r²SCAN+U run on V2SrO4 (Pmmn) (remark: has imaginary modes; without LO-TO splitting) finished: highest phonon wavenumber at q = 0 (without LO–TO splitting) = 646 1/cm
r²SCAN run on CaC4O4 (I4_1/amd) (remark: without LO-TO splitting) finished: highest phonon wavenumber at q = 0 (without LO–TO splitting) = 2279 1/cm
r²SCAN+rVV10 run on BaPd2Sb2 (I4/mmm) (remark: has imaginary modes; without LO-TO splitting) finished: highest phonon wavenumber at q = 0 (without LO–TO splitting) = 166 1/cm
r²SCAN run on Os2GdCP (Cmcm) (remark: without LO-TO splitting) finished: highest phonon wavenumber at q = 0 (without LO–TO splitting) = 966 1/cm
r²SCAN+rVV10 run on Sr2Se3 (C2/c) (remark: without LO-TO splitting) finished: highest phonon wavenumber at q = 0 (without LO–TO splitting) = 217 1/cm
r²SCAN run on GaZn2O2N (Cmc2_1) (remark: without LO-TO splitting) finished: highest phonon wavenumber at q = 0 (without LO–TO splitting) = 721 1/cm
r²SCAN run on Sr2NbWN5 (Cmc21) (remark: without LO-TO splitting) finished: highest phonon wavenumber at q = 0 (without LO–TO splitting) = 948 1/cm
r²SCAN run on IrCaTeO6 (P-31c) (remark: without LO-TO splitting) finished: highest phonon wavenumber at q = 0 (without LO–TO splitting) = 695 1/cm